Simulation summary

Crystal & Space group & Functional & V/N [Å^3/atom] \\
\hline
CsTl$_3$F$_4$ & Cmm2, no. 35 & DFT (r2SCAN) & 23.8 \\